Computed values

r2SCAN+rVV10 predicts that the etch step H(g) → H (on its neighbour Ge), with the surface's Ge-Ge parted (the first reaction of H• near the Ge-Ge back bond of (*Ge)2GeH2; once the site has reacted with 1 H2) on Si0.5Ge0.5(100)-(2×1), with one H on each dimer atom (1.22 nm² cell) (remark: this method missed its lab check on barriers; another bond may react more easily; no saddle was found; one random arrangement of the alloy; semilocal DFT tends to lower or remove radicals' barriers) has an Ea from the initial state of the path of 0.00 eV. r2SCAN+rVV10 predicts that the reaction HfI4 → HfI3* + I* (opening one of the surface's Si-Si bonds) on Si(100) (2×1) reconstructed surface with every dimer atom capped by one H (1.18 nm² cell) (remark: this method missed its lab check on barriers; a lower path may exist) has a surface reaction barrier starting from the adsorbed state of 2.36 eV and a TS energy relative to separated reactants of 1.91 eV. optB88-vdW//r2SCAN+rVV10 gives the reaction Ru(tmm)(CO)3 → Ru(tmm)(CO)2* + CO (Ru(tmm)(CO)3 = tricarbonyl(trimethylenemethane)ruthenium) on a-SiO2 with a surface OH coverage of 4.1 per nm² (1.45 nm² cell) (remark: r2SCAN+rVV10 missed its lab check on barriers; one patch of a glass that a learned potential made; the adsorbed and transition states count from slightly different forms of the surface; the saddle may be that of another motion; the slab has a lower form) a surface reaction barrier starting from the adsorbed state of 1.77 eV. HSE06-D3(BJ)//r2SCAN+rVV10 predicts that the reaction N-H* + SiMe3(NHSiMe3) → N-SiMe2(NHSiMe3)* + CH4 (first ligand exchange) on β-Si3N4(0001) with 6.0 NH2 and 6.0 NH per nm² (1.50 nm² cell) (remark: r2SCAN+rVV10 missed its lab check on barriers) has an E_act (adsorbed reactants → TS) of 2.33 eV, an ETS relative to the separated reactants of 1.62 eV, a backward activation energy from the adsorbed product complex of 3.24 eV and an overall ΔE‡ including the desorption step (greatest rise from any state to any that follows it) of 2.33 eV.